compound	space group	functional	density [g/cm³]	energy above competing phases [meV/atom]	cohesive energy [eV/atom]	states at Fermi level [per eV per atom]
Mn4Co2MgLiS8	P-42m	DFT-r2SCAN	3.19	50	4.08	0.40